Simulation summary

PbSnO3 in Pm-3m (on the lattice of PbTiO3) was studied in GGA-PBEsol, where its mean distance to the nearest neighbour equals 2.121 Å and its mean distance from the Sn site to its 6 nearest neighbours equals 1.959 Å.

A two-dimensional (2D) nanosheet of manganese(II) chloride (MnCl2) (using the MgCl2 cell parameters) was studied in GGA-PBE, where its mean distance to the nearest neighbour equals 2.541 Å, its height between the outermost atoms equals 2.815 Å and its mean distance from the Mn site to its 6 nearest neighbours equals 2.541 Å.

Within GGA-PBE, ordered In0.25Ga0.75N in P3m1, no. 156 (-2.4% strain along the [0001] axis, no transverse cell relaxation) is found to have a mean distance to the nearest neighbour of 1.963 Å, a shortest distance from Ga to its first shell of neighbours of 1.922 Å and a longest distance from Ga to its first shell of neighbours of 1.997 Å.

Within GGA-PBEsol, GeS in P63mc (at 2 GPa) (remark: doubtful) is found to have a mean distance to the nearest neighbour of 2.524 Å and a shortest distance from Ge to another atom of 2.524 Å.

GaBAsSb in R3m, no. 160 (using the GaBPSb cell parameters) was studied in rev-vdW-DF2, where its mean distance to the nearest neighbour equals 2.220 Å and its mean distance from the As site to its 3 nearest neighbours equals 1.978 Å.

Within r²SCAN, Pt3B in Pnma, no. 62 (using the Ni3B cell parameters) is found to have a mean distance to the nearest neighbour of 1.990 Å and a mean distance from the Pt site to its 2 nearest neighbours of 2.003 Å.

monoclinic HfO2 in P21/c (+1.5% biaxial strain in the (001) plane, other dimensions held) was studied in GGA-PBE, where its mean distance to the nearest neighbour equals 2.100 Å, its shortest distance from Hf to its first shell of neighbours equals 2.066 Å and its longest distance from Hf to its first shell of neighbours equals 2.307 Å.

Within GGA-PBEsol, PdZrGe2Si2 in C2, no. 5 (using the ZrNiGe2Si2 cell parameters) is found to have a mean distance to the nearest neighbour of 2.628 Å and a mean distance from the Pd site to its 10 nearest neighbours of 2.762 Å.

Within GGA-PBEsol, a sheet of In5GaTe2Se4 (+1.5% biaxial strain in its plane) is found to have a mean distance to the nearest neighbour of 2.654 Å, a height between the outermost atoms of 5.478 Å, a shortest distance from Ga to its first shell of neighbours of 2.502 Å and a longest distance from Ga to its first shell of neighbours of 2.609 Å.

Within PBE+D3(BJ), 3R-MoSSe in R3m (+2% biaxial strain in the (0001) plane, other dimensions held) is found to have a mean distance to the nearest neighbour of 2.460 Å, a shortest distance from Mo to its first shell of neighbours of 2.421 Å and a longest distance from Mo to its first shell of neighbours of 2.538 Å.

Sc2AlN3 in R3 (on the lattice of Ga2AlN3) was studied in GGA-PBEsol, where its mean distance to the nearest neighbour equals 1.880 Å and its mean distance from the Sc site to its 4 nearest neighbours equals 1.982 Å.

Within GGA-PBEsol, ordered In0.2Ga0.4Al0.4N in R3m, no. 160 (+3% strain along the [1-100] axis, no transverse cell relaxation) is found to have a mean distance to the nearest neighbour of 1.944 Å, a shortest distance from Al to its first shell of neighbours of 1.872 Å and a longest distance from Al to its first shell of neighbours of 1.984 Å.

Sn4SSe3 in Imma (on the lattice of Pb4SSe3) was studied in GGA-PBEsol, where its mean distance to the nearest neighbour equals 2.980 Å and its mean distance from the Sn site to its 6 nearest neighbours equals 3.017 Å.

Within GGA-PBEsol, TaSTe in F-43m, no. 216 (using the ReSTe cell parameters) is found to have a mean distance to the nearest neighbour of 2.535 Å and a mean distance from the Ta site to its 3 nearest neighbours of 2.404 Å.

Within GGA-PBE, berlinite AlPO4 in P3121 (+1.2% shear strain between [1-100] and [11-20]) is found to have a mean distance to the nearest neighbour of 1.574 Å, a shortest distance from P to its first shell of neighbours of 1.538 Å and a longest distance from P to its first shell of neighbours of 1.540 Å.

Al4SnO8 in C2/m (+1.5% biaxial strain in the (001) plane, other dimensions held) was studied in GGA-PBEsol, where its mean distance to the nearest neighbour equals 1.841 Å, its shortest distance from Al to its first shell of neighbours equals 1.781 Å and its longest distance from Al to its first shell of neighbours equals 2.053 Å.

Within r²SCAN, PbCa3 in Pm-3m, no. 221 (under biaxial strain of +2% in the (110) plane, other dimensions fixed) is found to have a mean distance to the nearest neighbour of 3.569 Å, a shortest distance from Ca to its first shell of neighbours of 3.569 Å and a longest distance from Ca to its first shell of neighbours of 3.640 Å.

GeZr2O6 in Immm, no. 71 (using the HfZr2O6 cell parameters) was studied in GGA-PBE, where its mean distance to the nearest neighbour equals 2.176 Å and its mean distance from the Ge site to its 8 nearest neighbours equals 2.168 Å.

Within GGA-PBEsol, ilmenite magnesium metastannate (+1.5% strain along the [0001] axis, no transverse cell relaxation) is found to have a mean distance to the nearest neighbour of 2.052 Å, a shortest distance from Sn to its first shell of neighbours of 2.047 Å and a longest distance from Sn to its first shell of neighbours of 2.143 Å.

HfErC4 in Pmmm, no. 47 (under biaxial strain of +1.5% in the (010) plane, other dimensions fixed) was studied in GGA-PBEsol, where its mean distance to the nearest neighbour equals 1.899 Å, its shortest distance from Hf to its first shell of neighbours equals 2.387 Å and its longest distance from Hf to its first shell of neighbours equals 2.404 Å.

NbTiLaRbO6 in F-43m, no. 216 (using the KLaTiNbO6 cell parameters) was studied in GGA-PBEsol, where its mean distance to the nearest neighbour equals 2.125 Å and its mean distance from the Rb site to its 12 nearest neighbours equals 2.788 Å.

Within GGA-PBEsol, Ga3SbN4 in P-43m, no. 215 (using the Ga3AlN4 cell parameters) is found to have a mean distance to the nearest neighbour of 1.913 Å and a mean distance from the Sb site to its 4 nearest neighbours of 2.094 Å.

Within r²SCAN, Mg2PbSeTe2 in Imm2, no. 44 (+2% strain along the [010] axis, no transverse cell relaxation) is found to have a mean distance to the nearest neighbour of 2.777 Å, a shortest distance from Te to its first shell of neighbours of 2.791 Å and a longest distance from Te to its first shell of neighbours of 3.134 Å.

Within GGA-PBEsol, a two-dimensional (2D) nanosheet of ordered CdS0.5Se0.5 is found to have a mean distance to the nearest neighbour of 2.663 Å, a height between the outermost atoms of 3.128 Å, a lattice constant a of 3.790 Å and a mean distance from the Cd site to its 5 nearest neighbours of 2.711 Å.